First-principles data

| Crystal | Symmetry | Case | Functional | Remark | Result |
|---|---|---|---|---|---|
| gallium monoxide | Imm2, orthorhombic | - | PBEsol | without LO-TO splitting | maximum zone-center phonon frequency (no LO-TO splitting) 619 1/cm |
| Hg5Se2Te3 | R3m, rhombohedral | - | PBEsol | - | volume per atom 32.3 Å³ per atom |
| CoGa | P213 | - | r2SCAN+rVV10 | - | net spin moment 0.47 μB/atom |
| AgNa2LaI6 | R3, rhombohedral | on the lattice of KNa2LaI6 | HSE06 | - | calculated energy gap 4.17 eV |
| LiRhIn2 | Fm-3m, cubic | - | PET-OMAD-S (machine-learned potential) | - | volume per atom 16.6 Å³ per atom |
| TaRu3Ge2 | P4/mmm, tetragonal | -0.8% uniaxial strain along [001] | PET-OMat-S (machine-learned potential) | without LO-TO splitting | maximum zone-center phonon frequency (no LO-TO splitting) 252 1/cm |
| IrPSe | P213 | - | HSE06 | - | calculated energy gap 2.24 eV |
| WAg2Cu | P4/mmm | - | PBEsol | - | lowest Γ-point phonon frequency excluding acoustic modes (imaginary reported as negative) 92.71 1/cm |
| V2WGe2Si4 | C222 | - | HSE06 | - | N(E) within ~0.2 eV of E_F 0.225 states/eV per atom |
| Be3CdZn2S6 | P3m1, trigonal | - | r²SCAN | without LO-TO splitting | maximum zone-center phonon frequency (no LO-TO splitting) 635 1/cm |
| In2Ga3As2Sb3 | R3m, rhombohedral | - | PBEsol | - | C44 24.44 GPa; Poisson's ratio (Voigt–Reuss–Hill average) 0.280; hardness (Vickers, empirical estimate) 4.043 GPa; v_L (polycrystal) 3.967 km/s; transverse wave speed c_T in a polycrystalline solid 2.194 km/s; θ_D from the mean sound velocity 238.3 K |
| BaZnBO3F | P-6, hexagonal | +3% biaxial strain in the (11-20) plane | r²SCAN | - | energy difference ΔE with respect to the unstrained lattice 9.981 meV per atom; average in-plane stress (tensile positive) 3.744 GPa |
| BaFeO3 | Pm-3m, cubic | -2.25% biaxial strain in the (001) plane | HSE06 | - | N(E) within ~0.2 eV of E_F 0.086 states/eV per atom; spin polarization ratio near the Fermi energy 100 %; max. atomic spin moment m_s 3.665 μB; energy difference ΔE with respect to the unstrained lattice 11.07 meV per atom; average in-plane stress (tensile positive) -6.597 GPa |
| BePd2 | I4/mmm, tetragonal | - | PET-OMat-S (machine-learned potential) | - | volume per atom 12.6 Å³ per atom |
| Ti2Ir3Al | P4/mmm, tetragonal | - | PBEsol+SOC | - | N(E) within ~0.2 eV of E_F 0.616 states/eV per atom |
| Li2MgGa | Fm-3m | - | PBEsol | - | volume per atom 16.2 Å³ per atom |
| MgZn2As2 | P-3m1, trigonal | on the lattice of MgZn2P2 | PBEsol+D3(BJ) | doubtful: the gap is so narrow that the bands may be crossed or inverted | calculated energy gap 0.12 eV |
| HfTiN2S | I4mm, tetragonal | - | HSE06 | - | lowest Γ-point phonon frequency excluding acoustic modes (imaginary reported as negative) 59.00 1/cm |
| BaSrNi2O6 | Fm-3m, cubic | - | HSE06 | doubtful | ΔH_f -1.46 eV atom⁻¹ |
| Nb2Si | I4/mcm | - | WC | - | N(E) within ~0.2 eV of E_F 0.688 states/eV per atom |
| HfPdCuIn | F-43m | +4.5% biaxial strain in the (110) plane, other dimensions held | r2SCAN+D3(BJ)-ATM+SOC | - | N(E) within ~0.2 eV of E_F 0.406 states/eV per atom; mean carrier speed at the Fermi energy 5.201 10⁵ m/s; energy difference ΔE with respect to the unstrained lattice 63.12 meV per atom; average in-plane stress (tensile positive) 12.00 GPa |
| YZr2Al | P4/mmm, tetragonal | on the lattice of ScZr2Al | optPBE-vdW | - | lowest Γ-point phonon frequency excluding acoustic modes (imaginary reported as negative) 153.1 1/cm |
| Cd6Se2Te3S | C2, monoclinic | - | PBEsol | - | ΔH_f -0.36 eV atom⁻¹ |
| AgGa2SbTe2 | I-4m2, tetragonal | - | HSE06 | - | calculated direct band gap 0.425 eV |
| SrPbP | P4/nmm, tetragonal | - | r²SCAN | - | incompressibility 42 GPa |
| CoPt2Ni | P2/m, monoclinic | - | HSE06 | - | calculated energy gap 0.00 eV |
| Ba2CaGaO | P4/mmm, tetragonal | - | AM05 | - | volume per atom 28.1 Å³ per atom |
| Y2Si | I4/mcm, tetragonal | - | PBEsol | - | volume per atom 24.6 Å³ per atom |
| Nb2H | C2/m, monoclinic | - | RPA@r2SCAN | - | ΔH_f -0.12 eV atom⁻¹ |
| TiTeH2 | R-3m, rhombohedral | on the lattice of HfTeH2 | LDA | - | N(E) within ~0.2 eV of E_F 0.199 states/eV per atom |
| Mg2Cd3ZnTe6 | P-4m2, tetragonal | - | PET-MAD-S 1.6 (machine-learned potential) | - | ΔH_f -0.75 eV atom⁻¹ |
| nickel monosilicide | Fm-3m, cubic | - | PBEsol | - | N(E) within ~0.2 eV of E_F 0.571 states/eV per atom; mean carrier speed at the Fermi energy 8.111 10⁵ m/s; energy difference ΔE with respect to the Pnma phase 560.3 meV per atom |